Calculated properties

1. 4H-silicon carbide (P6_3mc, hexagonal), carbon-site antimony, 4H polytype, C(h) site, neutral charge state, 1 unpaired electron, defect concentration 1×10²⁰ cm⁻³, directionally averaged: r²SCAN + T-matrix and Boltzmann transport (remark: this method missed its lab check; leaves out scattering by the defect's spin or reorientation) reduction of the lattice thermal conductivity at 300 K 66 %, added thermal resistivity at 300 K 4.6 m K/kW